First-principles data

crystal	system	functional	remark	binding energy of the W 4f7/2 photoemission line (zero at the Fermi level, calibrated using one measured line) [eV]	binding energy offset of the tungsten 4f7/2 photoemission peak from the substrate's own peak [eV]	W 4f7/2 BE shift from the substrate line (initial-state part only) [eV]	final-state (screening) contribution to the W 4f7/2 binding energy shift from the substrate line [eV]
W(110) with half a monolayer of O adsorbed at three-fold hollows in a (2×1) pattern	surface W atom (bonded to H, 2 O and 10 W; 1.1 Å below the adsorbate-free surface's top heavy atom) beside the adsorbed product of the step N2H4 → NHNH2* + H* (N2H4 dissociates at a bond to H), coverage 0.88 per nm²	r²SCAN ΔSCF on r²SCAN+rVV10 geometries	its lab check passed, but had no case like this; the product may have lower forms	31.81	0.42	0.49	-0.07